Within SevenNet-0 (machine-learned potential), Hf2TiC3 (space group I4/mmm, tetragonal) is found to have a bulk modulus of 262 GPa.

Within DFT (PBEsol), B6P5N (space group P31m, trigonal) is found to have a bulk modulus of 190 GPa.